When a surface Al atom (bonded to 5 O; 0.6 Å below the adsorbate-free surface's top heavy atom) beside reacted ZnEt2 (split into C2H5Zn (on O) and C2H5 (on Al)) on bare (0001) surface of α-Al$_{2}$O$_{3}$ (coverage 0.73 per nm²) is calculated with PBEsol ΔSCF on r²SCAN+rVV10 geometries (remark: its lab check passed, but had no case like this; other products may be lower), the ΔE$_{B}$(Al 2p3/2) relative to the substrate line is -0.09 eV.
When an Al atom (in C4H10Al; bonded to 2 C, and to 2 Ni of the surface) of reacted AlEt3 (split into C4H10Al (on Ni) and C2H5 (on Si)) on pristine NiSi(010) in the Pnma setting with b as the smallest lattice parameter (coverage 0.89 per nm²) is calculated with r²SCAN ΔSCF on r²SCAN+rVV10 geometries (remark: not checked against measurements; the thin slab distorts; the surface is metastable, as it has a lower form; other products may be lower), the core-level Al 2p3/2 binding-energy shift (relative to Al bonded to 3 C in gaseous AlEt3, after adding the adsorbate-free surface's work function) is -1.39 eV, the initial-state part of the Al 2p3/2 shift (relative to Al bonded to 3 C in gaseous AlEt3, after adding the adsorbate-free surface's work function) is 1.58 eV and the final-state (screening) part of the Al 2p3/2 shift (relative to Al bonded to 3 C in gaseous AlEt3, after adding the adsorbate-free surface's work function) is -2.97 eV.
We ran r²SCAN ΔSCF on r²SCAN+rVV10 geometries on an Al atom (in CH3AlCl; bonded to C and Cl, and to 2 O of the surface) of reacted AlMe2Cl (split into CH3AlCl (on O) and CH3 (on Si)) on amorphous SiO$_{2}$ with 4.1 F atoms/nm² (coverage 0.69 per nm²) (remark: not checked against measurements; one small patch, and a learned potential made the glass; the surface is metastable, as it has a lower form; other products may be lower) and found that its Al 2p3/2 CLS (reference: Al bonded to 2 C and Cl in AlMe2Cl gas) is -0.04 eV, its initial-state part of the Al 2p3/2 shift (relative to Al bonded to 2 C and Cl in gaseous AlMe2Cl) is 0.70 eV and its final-state (screening) part of the Al 2p3/2 shift (relative to Al bonded to 2 C and Cl in gaseous AlMe2Cl) is -0.74 eV.
We ran RPBE ΔSCF on r²SCAN+rVV10 geometries on a surface Al atom (bonded to 8 Ni and 5 Al, and to C of the adsorbate; 2.0 Å below the adsorbate-free surface's top heavy atom) beside reacted CF (split into C (on Al and Ni) and F (on Al)) on clean (110)-oriented NiAl surface (coverage 1.08 per nm²) (remark: its lab check passed, but had no case like this; other products may be lower) and found that its ΔE$_{B}$(Al 2p3/2) relative to the substrate line is 0.20 eV.
When an Al atom (in AlCl2; bonded to 2 Cl, and to 2 F of the surface) of reacted AlCl3 (split into AlCl2 (on Al and F) and Cl (on Al)) on AlN(0001) with 75% F coverage relative to the top-layer Al sites (coverage 1.00 per nm²) is calculated with PBEsol ΔSCF on r²SCAN+rVV10 geometries (remark: its lab check passed, but had no case like this; the slab has an unscreened polarization field; the slab's own field lowers the top's lines by roughly 0.55 eV against the substrate's; other products may be lower), the ΔE$_{B}$(Al 2p3/2) relative to the substrate line is 2.40 eV.
When an Al atom (bonded to 2 C and Cl, and to N of the surface) of intact adsorbed AlMe2Cl on bare (0001) face of beta-Si$_{3}$N$_{4}$ (coverage 0.67 per nm²) is calculated with PBEsol ΔSCF on r²SCAN+rVV10 geometries (remark: not checked against measurements; the surface is metastable, as it has a lower form; at best metastable, as a reacted form is lower), the Al 2p3/2 CLS (reference: Al bonded to 2 C and Cl in AlMe2Cl gas) is 0.47 eV.
When an Al atom (in C2H6Al; bonded to 2 C, and to 2 Ru of the surface) of reacted AlMe2Cl (split into C2H6Al (on Ru) and Cl (on Al and Ru)) on bare RuAl(110) (coverage 1.00 per nm²) is calculated with r²SCAN ΔSCF on r²SCAN+rVV10 geometries (remark: its lab check passed, but had no case like this; other products may be lower), the ΔE$_{B}$(Al 2p3/2) relative to the substrate line is 0.97 eV, the Al 2p3/2 initial-state shift vs. the substrate line is 0.80 eV and the relaxation contribution to the Al 2p3/2 chemical shift with respect to the substrate peak is 0.17 eV.
When an Al atom (bonded to 3 C, and to Si and Co of the surface) of intact adsorbed AlEt3 on bare CoSi2(111), ending in a Si-Co-Si trilayer (coverage 0.91 per nm²) is calculated with PBEsol ΔSCF on r²SCAN+rVV10 geometries (remark: not checked against measurements; at best metastable, as a reacted form is lower), the core-level Al 2p3/2 binding-energy shift (relative to Al bonded to 3 C in gaseous AlEt3, after adding the adsorbate-free surface's work function) is -1.17 eV.
We ran RPBE ΔSCF on r²SCAN+rVV10 geometries on an Al atom (bonded to 2 C, and to 3 Ru of the surface) of intact adsorbed AlHMe2 on bare Ru(0001) surface (coverage 0.99 per nm²) (remark: not checked against measurements; at best metastable, as a reacted form is lower) and found that its core-level Al 2p3/2 binding-energy shift (relative to Al bonded to H and 2 C in gaseous AlHMe2, after adding the adsorbate-free surface's work function) is -2.47 eV.
When an Al atom (in AlCl; bonded to Cl, and to 4 W of the surface) of reacted AlCl3 (split into AlCl (on W) and 2 × Cl (on W)) on bare W(110) surface (coverage 0.88 per nm²) is calculated with r²SCAN ΔSCF on r²SCAN+rVV10 geometries (remark: not checked against measurements; other products may be lower), the Al 2p3/2 BE shift from Al with 3 bonded Cl neighbors in AlCl$_{3}$ vapor (WF of the adsorbate-free surface added) is -5.27 eV, the aluminum 2p3/2 chemical shift (initial-state part, relative to aluminum bonded to 3 Cl in AlCl$_{3}$ vapour, after adding the work function of the surface without adsorbates) is -1.72 eV and the core-hole relaxation component of the aluminum 2p3/2 binding energy shift relative to Al bonded to 3 Cl in an isolated AlCl$_{3}$ molecule, vacuum-aligned by adding the work function of the adsorbate-free slab is -3.55 eV.
We ran RPBE ΔSCF on r²SCAN+rVV10 geometries on an Al atom (bonded to O and 2 C, and to 2 Mo of the surface) of intact adsorbed AlMe2(OiPr) on bare Mo(110) surface (coverage 0.89 per nm²) (remark: not checked against measurements; at best metastable, as a reacted form is lower) and found that its core-level Al 2p3/2 binding-energy shift (relative to Al bonded to O and 2 C in gaseous AlMe2(OiPr), after adding the adsorbate-free surface's work function) is -2.13 eV.
When an Al atom (bonded to 3 C, and to O of the surface) of intact adsorbed AlMe3 on TiN(111) covered by 2/3 ML O + 1/3 ML OH, both on the N sites that continue the bulk lattice (coverage 1.08 per nm²) is calculated with r²SCAN ΔSCF on r²SCAN+rVV10 geometries (remark: not checked against measurements; an idealized termination), the core-level Al 2p3/2 binding-energy shift (relative to Al bonded to 3 C in gaseous AlMe3, after adding the adsorbate-free surface's work function) is -3.16 eV, the initial-state part of the Al 2p3/2 shift (relative to Al bonded to 3 C in gaseous AlMe3, after adding the adsorbate-free surface's work function) is -1.36 eV and the final-state (screening) part of the Al 2p3/2 shift (relative to Al bonded to 3 C in gaseous AlMe3, after adding the adsorbate-free surface's work function) is -1.80 eV.
We ran RPBE ΔSCF on r²SCAN+rVV10 geometries on an Al atom (in C4H10Al; bonded to 2 C, and to 3 Co of the surface) of reacted AlEt3 (split into C4H10Al (on Co) and C2H5 (on Co)) on bare Co(0001) surface (coverage 1.19 per nm²) (remark: not checked against measurements; other products may be lower) and found that its core-level Al 2p3/2 binding-energy shift (relative to Al bonded to 3 C in gaseous AlEt3, after adding the adsorbate-free surface's work function) is -1.86 eV.
We ran r²SCAN ΔSCF on r²SCAN+rVV10 geometries on an Al atom (in AlCl2; bonded to 2 Cl, and to 2 O of the surface) of reacted AlCl3 (split into AlCl2 (on O and Zr) and Cl (on Zr)) on bare, unpassivated ($\bar{1}$11) surface of the monoclinic polymorph of ZrO$_{2}$ (coverage 0.75 per nm²) (remark: not checked against measurements; other products may be lower) and found that its Al 2p3/2 binding energy shift relative to Al bonded to 3 Cl in gas-phase AlCl$_{3}$ is -3.21 eV, its initial-state term of ΔE$_{B}$(Al 2p3/2) relative to Al attached to 3 Cl in AlCl$_{3}$ gas is -1.86 eV and its final-state contribution to the Al 2p3/2 core-level shift relative to Al bonded to 3 Cl in gas-phase AlCl$_{3}$ is -1.35 eV.
When an Al atom (bonded to 3 Cl, and to O of the surface) of intact adsorbed AlCl3 on amorphous InGaZnO4 with 6.9 OH per nm² (coverage 0.86 per nm²) is calculated with r²SCAN ΔSCF on r²SCAN+rVV10 geometries (remark: not checked against measurements; one small patch, and a learned potential made the glass; the surface is metastable, as it has a lower form; a bond of the surface opens), the Al 2p3/2 binding energy shift relative to Al bonded to 3 Cl in gas-phase AlCl$_{3}$ is -3.15 eV, the initial-state term of ΔE$_{B}$(Al 2p3/2) relative to Al attached to 3 Cl in AlCl$_{3}$ gas is -1.98 eV and the final-state contribution to the Al 2p3/2 core-level shift relative to Al bonded to 3 Cl in gas-phase AlCl$_{3}$ is -1.17 eV.